Computed values

## HgPbF4 in I4_1/amd
r²SCAN+rVV10 results
shear modulus: 14 GPa
Young's modulus: 40 GPa

## ScVRu2 in Fm-3m
r²SCAN results
shear modulus: 94.6 GPa
Young's modulus: 247 GPa

## TiCr2AlC2 (chromium titanium aluminum carbide) in P6_3/mmc
r²SCAN results
shear modulus: 135 GPa
Young's modulus: 318 GPa
expt.: shear modulus 133 GPa (ceramic), Young's modulus 315 GPa (ceramic)

## PdMgF6 in P-1
r²SCAN+rVV10 results
shear modulus: 21 GPa
Young's modulus: 52 GPa

## Rh4CaP3 in P4/mmm
r²SCAN results
shear modulus: 88 GPa
Young's modulus: 224 GPa

## Pt7Gd2Cs in R-3m
r²SCAN results
shear modulus: 21 GPa
Young's modulus: 55 GPa

## Ir2SrSi2 in I4/mmm
r²SCAN results
shear modulus: 92 GPa
Young's modulus: 218 GPa

## zinc-blende magnesium telluride
r²SCAN+rVV10 results
shear modulus: 13 GPa
Young's modulus: 35 GPa

## Cd4CsAs3 in P4/mmm
r²SCAN results
shear modulus: 16 GPa
Young's modulus: 41 GPa

## Fe2GdGe2 in I4/mmm
r²SCAN+rVV10 results
shear modulus: 62.1 GPa
Young's modulus: 158 GPa

## ReVMgO7 in P2_1
r²SCAN results
shear modulus: 10.2 GPa
Young's modulus: 26 GPa

## Zn3Na2O4 in C2/m
r²SCAN results
shear modulus: 37.2 GPa
Young's modulus: 98 GPa

## Ru2GdB2 in Fddd
r²SCAN results
shear modulus: 59 GPa
Young's modulus: 160 GPa

## Li2Si2O5 in I222
r²SCAN results
shear modulus: 56 GPa
Young's modulus: 140 GPa
expt.: Li2Si2O5 (amorphous): shear modulus 30 GPa, Young's modulus 81.1 GPa

## HfCrF6 in P-1
r²SCAN+U results
shear modulus: 14.5 GPa
Young's modulus: 28 GPa

## Hg4B6O11 in C2
r²SCAN+rVV10 results
shear modulus: 19.6 GPa
Young's modulus: 50.7 GPa

## Bi2TlO4I in P4/mmm
r²SCAN+rVV10 results
shear modulus: 17 GPa
Young's modulus: 47 GPa

## LiUSbO6 in R3
r²SCAN results
shear modulus: 68 GPa
Young's modulus: 164 GPa

## PbTl2F6 in P-3m1
r²SCAN+rVV10 results
shear modulus: 14 GPa
Young's modulus: 38 GPa

## TaPtSi in Pnma
r²SCAN results
shear modulus: 82 GPa
Young's modulus: 220 GPa

## Ga4Pt3Ba in P4/mmm, no spin
r²SCAN results
shear modulus: 24 GPa
Young's modulus: 66 GPa

## Hf2Si2AsTe in P4/nmm, no spin
r²SCAN results
shear modulus: 70 GPa
Young's modulus: 171 GPa

## beta-tantalum oxynitride in P2_1/c
r²SCAN results
shear modulus: 142 GPa
Young's modulus: 366 GPa

## CuOs2VTi4 in P4/mmm, no spin
r²SCAN results
shear modulus: 65 GPa
Young's modulus: 175 GPa

## AlLiB2 in R3m
r²SCAN results
shear modulus: 64 GPa
Young's modulus: 154 GPa

## Cu3NiGd2 in Pmc2_1
GGA-PBE results
shear modulus: 23 GPa
Young's modulus: 63 GPa

## LaB3O6 (lanthanum metaborate) in R3, no spin
GGA-PBE results
shear modulus: 94 GPa
Young's modulus: 234 GPa

## Sm2Rh15 in R-3m
GGA-PBE results
shear modulus: 89 GPa
Young's modulus: 232 GPa

## ThCr2Si2-type Ru2BaAs2 in I4/mmm
r²SCAN+rVV10 results
shear modulus: 45 GPa
Young's modulus: 114 GPa

## HfHgSe2 in P-3m1
r²SCAN+rVV10 results
shear modulus: 20 GPa
Young's modulus: 48 GPa

## OsRuTe4 in P2_1/c
r²SCAN results
shear modulus: 91.5 GPa
Young's modulus: 222 GPa

## PbSbO2Cl in Cmcm
r²SCAN+rVV10 results
shear modulus: 29 GPa
Young's modulus: 75 GPa